First-principles data

Q: What does rev-vdW-DF2 give for the band of the Ge-H stretch of GeH bonded to three Si (one mode per cell) at the reacting site before the step H* + H* → H2(g) (at neighbouring atoms of two dimers in one row (Si-H and Ge-H)) on Si(001)-2×1 without spectator adsorbates (2.4 nm² surface cell)?
A: The average bond length for the stretching mode is 1.551 angstrom.

Q: What does r²SCAN+rVV10 give for the band of the O-H stretch of hydrogen-bonded OH bonded to Hf and Si (one mode per cell) at the reacting site before the step O-H* + O-HfCl3* → (O)2HfCl2* + HCl (earlier: HfCl4 binds at O-H and loses Cl as HCl) on amorphous SiO2 with 4.1 OH/nm² (1.5 nm² surface cell) (remark: one small patch, and a learned potential made the glass)?
A: The average bond length for the stretching mode is 0.981 angstrom, the longitudinal Cartesian force constant between the bonded atoms is 40.8 eV/Å² and the H···O hydrogen bond distance is 1.99 angstrom.